First-principles data

1. monoclinic BiZn3O3F5 (P21/m, No. 11): r2SCAN+rVV10 calculated band gap 0.78 eV
2. monoclinic NdVO4 (P21/c, No. 14): r2SCAN ΔE_f -3.24 eV/atom
3. Rb2Sn2O3 (I213): the study of doping limits (r2SCAN+rVV10, against HSE06's band edges) p-type pinning level E_pin − E_VBM -0.97 eV, n-type doping limit below the CBM 0.09 eV
4. olivine LiFePO4(101) surface: r2SCAN γ_surf 0.70 J/m^2
5. orthorhombic TaSi (Immm, No. 71): r2SCAN volume 16.4 Å³ per atom
6. calcite-type ScBO3(01-12) surface: r2SCAN γ_surf 1.13 J/m^2
7. LuSc22MoSe24S24 (P1): r2SCAN volume 21.8 Å³ per atom
8. rhombohedral Sr3GeN3 (R-3, No. 148): r2SCAN volume 18.9 Å³ per atom
9. orthorhombic Cd31MoTe24Se8 (Cmm2, No. 35): r2SCAN+rVV10 volume 32.8 Å³ per atom
10. ZnBe4Se5 (C2): r2SCAN+rVV10 K_0 78 GPa
11. Bi7As9O23 (P1): r2SCAN+rVV10 density 6.97 g/cm³, cohesive energy 4.17 eV/atom
12. zinc-blende BP(110) surface (F-43m, No. 216): r2SCAN γ_surf 2.08 J/m^2